Hf2CrMg3N6 [C2/m]
functional: r²SCAN
(ρλ)_max (worst transport axis): 211 ×10⁻¹⁶ Ω m²
spin polarization P of the electric current: 100 %

SrIr3Ga4 [P4/mmm]
functional: r²SCAN
(ρλ)_max (worst transport axis): 17.0 ×10⁻¹⁶ Ω m²

AlFeZr [Imma]
functional: r²SCAN
(ρλ)_max (worst transport axis): 24.6 ×10⁻¹⁶ Ω m²
spin polarization P of the electric current: 8 %

EuGe2O5 [C2/c]
functional: r²SCAN
(ρλ)_max (worst transport axis): 97.6 ×10⁻¹⁶ Ω m²
spin polarization P of the electric current: -63 %

Sn3Rh2Zr3 [P-62m]
functional: r²SCAN
(ρλ)_max (worst transport axis): 25.0 ×10⁻¹⁶ Ω m²

ScLaSe2 [R-3m]
functional: r²SCAN
(ρλ)_max (worst transport axis): 14.8 ×10⁻¹⁶ Ω m²

Ru2HfGa [P4/mmm]
functional: r²SCAN
(ρλ)_max (worst transport axis): 12.8 ×10⁻¹⁶ Ω m²

InZn5Ba5 [P-6m2]
functional: r²SCAN
(ρλ)_max (worst transport axis): 67.1 ×10⁻¹⁶ Ω m²

Sc2B3C2 [Cmmm]
functional: r²SCAN
(ρλ)_max (worst transport axis): 15.4 ×10⁻¹⁶ Ω m²

BaCaAuZn [Amm2]
functional: r²SCAN
(ρλ)_max (worst transport axis): 35.5 ×10⁻¹⁶ Ω m²

Zr3Co8Ir [R3m]
functional: r²SCAN
(ρλ)_max (worst transport axis): 34.5 ×10⁻¹⁶ Ω m²
spin polarization P of the electric current: 65 %

In2ZnAg6 [P42/mnm]
functional: r²SCAN
(ρλ)_max (worst transport axis): 10.7 ×10⁻¹⁶ Ω m²